First-principles data

compound	symmetry	method	result
monoclinic FeRh2	No. 8	r²SCAN	g(EF) 0.78 per eV per atom
tetragonal Zr2PdSb3	No. 115	r²SCAN	volume 22.5 A^3/atom
orthorhombic KLiPu2Te4	No. 63	r2SCAN+rVV10	E_f -1.38 eV/atom
orthorhombic PdAgAu6	No. 38	r²SCAN	shear modulus of elasticity 30.7 GPa; elastic modulus 86.1 GPa; ν 0.40; crystallographic density Dx 16.9 g/cm3; bulk modulus of elasticity 150 GPa; A^U 0.36
orthorhombic TaWIr2	No. 47	r²SCAN	interband contribution to ε2 at 3 eV 23; interband contribution to ε2 at 5 eV 14
monoclinic Cm5Nb2O12	No. 12	r²SCAN	Cm 6d PDOS per atom integrated over occupied states 1.1; ε_6d − E_VBM (Cm, occupied states) -4.57 eV; Cm 5f PDOS per atom integrated over occupied states 7.1; ε_5f − E_VBM (Cm, occupied states) -2.25 eV; occupation n_4d per Nb atom 2.7; mean energy of the filled niobium 4d states measured from the valence band edge -5.49 eV
rhombohedral Ti2Te3	No. 148	r2SCAN+rVV10	average Ti Bader charge 1.38 e; average Te Bader charge -0.92 e
tetragonal MnPd4PtAs	No. 123	r²SCAN	plasma frequency 4.67 eV; RMS Fermi velocity 7.14 ×10⁵ m/s; resistivity–mean free path product (ρλ) 16.8 ×10⁻¹⁶ Ω m²; smallest intraband plasma frequency 4.42 eV; maximum plasma frequency 5.15 eV; best-axis ρλ 13.7 ×10⁻¹⁶ Ω m²
monoclinic Cu3AgZn2	No. 12	r²SCAN	Cu–Zn nearest-neighbor distance 2.52 Å; dNN(Cu–Cu) 2.53 Å; Ag–Zn nearest-neighbor distance 2.66 Å
tetragonal Sc5PtIn4	No. 123	r²SCAN	occupation n_5p per In atom 2.5; indium 5p band centre (filled states only, Fermi level at zero) -2.54 eV
Cr2Pt9Zn	P4/mmm	r²SCAN	magnetic moment 0.00 Bohr magnetons per atom
monoclinic ScSi2	No. 12	r²SCAN	g(EF) 0.25 per eV per atom
orthorhombic Zr3IrC	No. 63	r²SCAN	bare conduction-electron plasma energy Ep 2.99 eV; minimum unscreened plasma energy over polarizations 1.98 eV; lowest-energy plasmon 17.73 eV; absorptance averaged over the solar spectrum in the opaque limit 44 %; visible transmittance T_vis at a film thickness of 10 nm 25 %; spectral extent of optical hyperbolicity 0.00 eV
cubic PdCu4Sb	No. 216	r²SCAN	volume-specific absorption cross-section σ_abs/V of a small sphere in H₂O (400–700 nm) 18 μm²/μm³; volume-specific absorption cross-section σ_abs/V of a small sphere in H₂O (700–1350 nm) 4.6 μm²/μm³
tetragonal VFeRh2	No. 123	r²SCAN	C11 290 GPa; C12 163 GPa; C13 178 GPa; C33 323 GPa; C44 133 GPa; C66 157 GPa
orthorhombic Na5TiCl8	No. 65	r2SCAN+U+rVV10	calculated band gap 1.85 eV
Ge2As2Se5	P-3m1	r2SCAN+rVV10	electron density-of-states effective mass 0.96 m₀; effective density of states for electrons at room temperature 2.4e+19 cm^-3; splitting between the lowest and second-lowest conduction bands 0.17 eV; mh* 0.32 m₀; m*_DOS,h 1.6 m₀; 300 K effective density of valence-band states NV 5.3e+19 cm^-3
Co3Ni4Rh2	C2/m	r²SCAN	magnetic moment 1.21 Bohr magnetons per atom
Ag2CuGeS4	Pmn21	r²SCAN	bulk modulus B 67 GPa
tetragonal Ba2Bi	No. 139	r2SCAN+rVV10	interband contribution to ε2 at 0.5 eV 2.7; interband contribution to ε2 at 0.75 eV 5.2; interband contribution to ε2 at 1 eV 4.5; interband contribution to ε2 at 1.25 eV 4.6; interband contribution to ε2 at 1.5 eV 5.0; interband contribution to ε2 at 2 eV 9.5
Mg3Pd2In4	C2/m	r²SCAN	volume-specific absorption cross-section σ_abs/V of a small sphere in H₂O (400–700 nm) 15 μm²/μm³; volume-specific absorption cross-section σ_abs/V of a small sphere in H₂O (700–1350 nm) 3.2 μm²/μm³
rhombohedral Y2CoIr3	No. 166	r²SCAN	shear modulus of elasticity 73.7 GPa; elastic modulus 195 GPa; ν 0.32; crystallographic density Dx 13 g/cm3; bulk modulus of elasticity 182 GPa; A^U 0.41
LaAgZnGe2	I-4m2	r²SCAN	dNN(Ge–Ge) 2.50 Å; Ag–Ge nearest-neighbor distance 2.62 Å; Zn–Ge nearest-neighbor distance 2.62 Å; La–Ge nearest-neighbor distance 3.31 Å
BiV5O10	C2/m	r2SCAN+U	mean Bi Bader volume 24.4 Å³; mean V Bader volume 7.3 Å³; mean O Bader volume 12.2 Å³
NbV5C3	C2/m	r²SCAN	plasma frequency 3.49 eV; RMS Fermi velocity 2.88 ×10⁵ m/s; resistivity–mean free path product (ρλ) 12.3 ×10⁻¹⁶ Ω m²; smallest intraband plasma frequency 3.22 eV; maximum plasma frequency 3.79 eV; best-axis ρλ 10.8 ×10⁻¹⁶ Ω m²
monoclinic ScVO4	No. 14	r2SCAN shifted to the HSE06 gap	zero-frequency electronic refractive index 2.67; electronic dielectric constant 7.12; 589 nm refractive index 3.00; birefringence in the long-wavelength limit 0.233; birefringence at 589 nm 0.377; direct absorption onset at α = 1 μm⁻¹ 2.36 eV
filled skutterudite NdOs4Sb12	-	r²SCAN	CIELAB lightness L* 74; color coordinate a* 0.00; color parameter b* -4; C* (CIELAB color) 4
orthorhombic LaMnSe3	No. 62	r²SCAN	magnetic moment 0.80 Bohr magnetons per atom
NiRh2B	Pnma	r²SCAN	magnetic moment 0.46 Bohr magnetons per atom
Mn3Cr2Nb(PO4)6	P1	r2SCAN+U	occupation n_3d per Mn atom 5.1; mean energy of the filled manganese 3d states measured from the valence band edge -2.64 eV; occupation n_3d per Cr atom 4.0; mean energy of the filled chromium 3d states measured from the valence band edge -3.92 eV; occupation n_4d per Nb atom 2.5; mean energy of the filled niobium 4d states measured from the valence band edge -6.54 eV
triclinic SrIn2CrBr6	No. 2	r2SCAN+U+rVV10	300 K effective density of valence-band states NV 1.2e+20 cm^-3; ΔE to next VB (same spin) 0.49 eV; ΔE to VB top of opposite spin 0.79 eV
cubic HfRhIrIn	No. 216	r²SCAN	plasma frequency 4.51 eV; RMS Fermi velocity 4.24 ×10⁵ m/s; resistivity–mean free path product (ρλ) 11.6 ×10⁻¹⁶ Ω m²; transport spin polarization 26 %